Computed values

monoclinic LaCu₄Al₈ (space group #12) / DFT-HSE06 / electronic DOS in a window of about ±0.4 eV centered on the Fermi energy 0.225 states/eV per atom
CoPd2Al3 (space group P4/mmm), (110) surface, 4.1 Å film / DFT-HSE06 / electronic DOS in a window of about ±0.2 eV centered on the Fermi energy 0.178 states/eV per atom / spin polarization near the Fermi level 25.09 % / maximum local spin moment 1.844 μB
Hf2Ti2S5Se3 (space group P3m1), Nb substituting for Hf (site 1 of 2), 1 in 8 / HSE06+D3(BJ) (remark: doubtful: it includes the strain energy of another functional's geometry) / substitutional energy 2.11 eV
tetragonal TiRuAl₅ (space group #123), neutral titanium vacancy (V(Ti)), 28-atom cell, chemical potentials of the pure elements / DFT-PBEsol / defect formation energy 1.66 eV
monoclinic BiAlB₂O₆ (space group #5), sulfur at the oxygen position (S(O)) (site 2 of 3), 1 of 24 replaced / SCAN+rVV10 / computed largest gap near EF 3.935 eV / computed energy gap between occupied and unoccupied states 3.935 eV
tetragonal Fe₄Al₃Si(110) surface (space group #123), 9.9 Å slab / DFT-PBEsol / net magnetic moment μ 0.45 Bohr magnetons per atom
tetragonal Ta₃Cr(110) surface (space group #123), 6.7 Å slab / DFT (LDA) (remark: doubtful: it includes the strain energy of another functional's geometry) / surface energy γ 3.12 J/m^2
B2 ruthenium monosilicide, antimony at the silicon position (Sb(Si)), 1 of 16 replaced / DFT-r2SCAN (remark: doubtful: the average over energy may be far from the value at the Fermi level itself, and can even change the other way) / electronic DOS in a window of about ±0.4 eV centered on the Fermi energy 0.224 states/eV per atom
tetragonal Ti₃Ru (space group #123), magnesium at the titanium position (Mg(Ti)) (14-fold site), 1 of 24 replaced / DFT-PBEsol / electronic DOS in a window of about ±0.4 eV centered on the Fermi energy 1.131 states/eV per atom
W2N3 (space group P63/mmc), P substituting for N (3-fold site), 1 in 24 / rVV10 / substitutional energy -0.15 eV
monoclinic La₂Pd₂Au₃(001) surface (space group #12), 20.1 Å slab / DFT-PBEsol / electron work function 4.48 eV
rhombohedral ordered InTe₀.₅Se₀.₂₅S₀.₂₅ (space group #160), iodine at the tellurium position (I(Te)) (site 2 of 2), 1 of 8 replaced / rVV10 (remark: doubtful) / substitutional energy 0.05 eV
Sc2ZrCoCu2Al3 (space group Amm2) / DFT-r2SCAN / formation energy per atom -0.49 eV per atom
Sr2SnSb2 (space group P4/mbm), (100) surface, 16.4 Å film / HSEsol+SOC (remark: doubtful) / electron work function 3.14 eV
monoclinic In₃Ga₃P₂Sb₄ (space group #8), silicon at the indium position (Si(In)) (site 3 of 3), 1 of 9 replaced / DFT-HSE06 / substitutional energy 0.67 eV
tetragonal VIr₂Zn (space group #123) / PET-OMAD-S (machine-learned potential) / formation energy per atom -0.38 eV per atom
hexagonal Hf₂V₃Fe (space group #194) / DFT-PBEsol (remark: without LO-TO splitting) / highest phonon wavenumber at q = 0 (without LO–TO splitting) 345 cm^-1
hexagonal Fe₃GaSn₂ (space group #191), neutral tin vacancy (V(Sn)), calculated in a cell of 36 atoms / DFT-r2SCAN / average outward relaxation of the first-neighbor shell around the defect -0.092 Å / max. displacement of host atoms 0.351 Å
NaMnSi2O6 (space group C2/c), neutral O vacancy (site 1 of 3), 40-atom cell / HLE16 / total spin magnetic moment of the cell 18 μB / maximum local spin moment 4.574 μB
hexagonal AuZn₅ (space group #189), aluminum at the zinc position (Al(Zn)) (next to 3 Au and 9 Zn), Al doping level: 20% / DFT-r2SCAN / lattice constant a 4.630 Å / length of lattice vector c 4.825 Å / average bond length at the dopant site (12 nearest neighbors) 2.767 Å
AlB2-type yttrium diboride, bismuth at the yttrium position (Bi(Y)), 1 of 8 replaced / DFT-r2SCAN / electronic DOS in a window of about ±0.4 eV centered on the Fermi energy 0.281 states/eV per atom
monoclinic RbSO₂H (space group #12), neutral oxygen vacancy (V(O)) (site 2 of 3), 40-atom cell, chemical potentials of the pure elements / BEEF-vdW (remark: doubtful: it includes the strain energy of another functional's geometry) / defect formation energy 2.65 eV
Pt5CdSi (space group P4/mmm) / HSEsol / atomic volume 15.4 Å³ per atom
monoclinic ordered Sc₂S₀.₅Se₂.₅ (space group #12), phosphorus at the selenium position (P(Se)) (site 1 of 3), 1 of 15 replaced / DFT-HSE06 / substitutional energy 2.15 eV
TiFePt₂, (100)-oriented slab, thickness ≈ 8 Å, indexed as {110} in the underlying tetragonal cell, Mn substituted for the outermost Fe / DFT-PBEsol (remark: doubtful) / net magnetic moment μ 0.71 Bohr magnetons per atom
Si7C3Ge4 (space group P1), Ga substituting for Si (site 6 of 7), 1 in 14 / DFT-r2SCAN / electronic DOS in a window of about ±0.4 eV centered on the Fermi energy 0.074 states/eV per atom
orthorhombic LaCo₂Ga₅(010) surface (space group #71), 6.8 Å slab / DFT-HSE06 / computed E_gap 0.00 eV
GdCu₂In, (110)-oriented slab, roughly 9 Å in thickness, outermost Gd sites occupied by Lu / DFT-PBEsol / electron work function 3.82 eV
tetragonal Sc₄CSn₂ (space group #139), silicon at the carbon position (Si(C)), 1 of 5 replaced / DFT-r2SCAN / computed energy gap between occupied and unoccupied states 0.000 eV
tetragonal Sn₃Pb (space group #122) / PET-MAD-S 1.6 (machine-learned potential) / formation energy per atom 0.12 eV per atom
cubic columbium (Nb) (space group #227), (111)-oriented surface, 6.6 Å slab / WC (remark: doubtful: it includes the strain energy of another functional's geometry) / surface energy γ 2.57 J/m^2; vs lab value: Nb (Im-3m): mean surface energy = 2.1 J/m² (high temperature, printed temperature unit doubtful)
β-magnesium molybdate, indium at the molybdenum position (In(Mo)) (site 1 of 2), 1 of 4 replaced / DFT-r2SCAN / total spin magnetic moment of the cell 3 μB / maximum local spin moment 0.580 μB